- near-interfacial V_O defect with one H atom added, a-Hf0.5Zr0.5O2 on a-SiO2, in the amorphous Hf0.5Zr0.5O2, 0.3 Å away from interface 1: TASK (remark: one site in one model; a metastable level in HSE06; the same calculation in HSE06 missed its lab check) transition level above valence band of amorphous Hf0.5Zr0.5O2 (+1/0) 4.38 eV